1. Rb2TeO2F4, (110) thin film, t_film ≈ 10 Å, surface ∥ parent {10-10}_hex, Cs replacing the outermost Rb: HSE electron affinity 1.64 eV
2. LaSe2 (Immm), (100) surface, 8.6 Å film: r²SCAN electron affinity 3.94 eV
3. (010)-oriented Cu2CdGeSTe3 surface (Cm), 8.4 Å slab: GGA-PBEsol electron affinity 3.99 eV
4. (110)-oriented PdTl2F6 surface (Fm-3m), 6.0 Å slab: HSE03 electron affinity 4.60 eV
5. TlInSe, (100) thin film, film thickness ~11 Å, plane indexed on the ordered lattice, Cs replacing the outermost Tl atoms: r²SCAN electron affinity 1.66 eV
6. (10-10)-oriented MgCN2 surface (R-3m), 7.5 Å slab: SCAN+rVV10 electron affinity 3.71 eV
7. La2WN4 (Fddd), (010) surface, 10.6 Å film: r²SCAN electron affinity 2.68 eV
8. (100)-oriented ordered Ba0.2Ca0.8Te surface (C2/m), 13.1 Å slab: r²SCAN electron affinity 3.49 eV
9. Sc2As2STe5, ultrathin sheet: HSE (remark: doubtful) electron affinity 4.37 eV
10. (11-20)-oriented GaAl3BAs5 surface (R3m), 7.8 Å slab: MS-PBEl electron affinity 4.09 eV
11. (010)-oriented In3AlN2As2 surface (Cm), 9.1 Å slab: r²SCAN electron affinity 4.64 eV
12. (11-20)-oriented PbSn2Se2Te surface (P3m1), 8.6 Å slab: r²SCAN+rVV10 electron affinity 3.69 eV
13. CoBr2 (P-3m1), sheet, 4 layers: LDA+U electron affinity 4.84 eV
14. CaZnAsCl, sheet: GGA-PBEsol electron affinity 3.94 eV
15. CsBC2F8 (P21/m), (010) surface, 7.5 Å film: GGA-PBEsol electron affinity 1.21 eV
16. (010)-oriented Ba3WO6 surface (C2/m), 9.1 Å slab: HSE12 electron affinity 2.34 eV
17. (001)-oriented YTiF6 surface (Fm-3m), 8.2 Å slab: HSE electron affinity 2.70 eV
18. SnS (Cmc2_1), ultrathin sheet, 1-layer slab: r²SCAN electron affinity 3.03 eV [experiment: SnS (Pnma): electron affinity 3.65 eV (single crystal, 300 K, XPS and IPES)]
19. (110)-oriented InGaSSe surface (Pmn2_1), 11.8 Å slab: HSEsol (remark: doubtful: the cells may differ in a second way, such as a distortion that only some of them made, so their differences needn't come from the stated change) electron affinity 3.62 eV
20. (001)-oriented V2TiO5 surface (Cmcm), 14.6 Å slab: HSE electron affinity 2.95 eV
21. LiMnF4 (P21/c), (010) surface, 11.6 Å film: r²SCAN+rVV10 electron affinity 5.71 eV
22. Hf2ZrTiSe8 (P2), sheet, 1 layer: r²SCAN+D3(BJ) electron affinity 5.24 eV
23. (001)-oriented CaAuBiSe3 surface (P2_1/m), 9.5 Å slab: GGA-PBEsol electron affinity 4.72 eV
24. HfTiSSe3, ultrathin sheet: r²SCAN electron affinity 5.45 eV
25. Ti2GeO6 (P42/mnm), (001) surface, 4.4 Å film: LDA+U electron affinity 3.47 eV
26. Pt3NiO8 (R-3m), ultrathin sheet, thickness of 2 layers: LDA electron affinity 6.80 eV
27. (010)-oriented MgZn4Se4Te surface (Cm), 8.2 Å slab: HISS electron affinity 3.24 eV
28. (100)-oriented LuScO3 surface (Pnma), 11.3 Å slab: HSE12 electron affinity 2.06 eV
29. Li2ZnSiS4 (I-4), (100) surface, 13.8 Å film: r²SCAN electron affinity 3.19 eV
30. (010)-oriented CaSn2Se3 surface (C2/m), 19.0 Å slab: r²SCAN electron affinity 4.44 eV
31. (010)-oriented Mg2CdS3 surface (Fdd2), 12.1 Å slab: HLE17 electron affinity 4.17 eV
32. BaCuBi (P-6m2), (11-20) surface, 6.9 Å film: r²SCAN electron affinity 3.11 eV